| Formula | Functional | E − E_start [eV] |
|---|---|---|
| Si: silicon with 2 C and 1 H added, and 2 Si removed, in charge state +1, structure e3cf6d | PBEsol | -0.07 |